DFT results

* Al8Si15As9 (P-4m2): r2SCAN, at 300 K with vibrations vibrationally corrected r²SCAN volume at 300 K 21.64 Å³/atom
* delafossite CuAlO$_{2}$ (R$\bar{3}$m), temperature: 300, grain: 20: Boltzmann equation in PET-MAD, on a structure that the potential relaxed and DFT didn't average lattice thermal conductivity at 300 K for a grain size of 20 nm (BTE, machine-learning potential) 16.20 W/(m K)
* Y3GaN2 (P63/mmc), (10-10) surface: r2SCAN γ$_{surf}$ 1.07 J/m²
* tetragonal ordered Ba$_{0.25}$Sr$_{1.75}$GaNbO$_{6}$ (P$\bar{4}$): PBE0 electronic part of the relative permittivity (ε$_{el}$) 4.17, wavenumber of the lowest optical phonon at the Γ point -14 cm-1, top of the phonon spectrum at Γ with the LO–TO correction applied 850 cm-1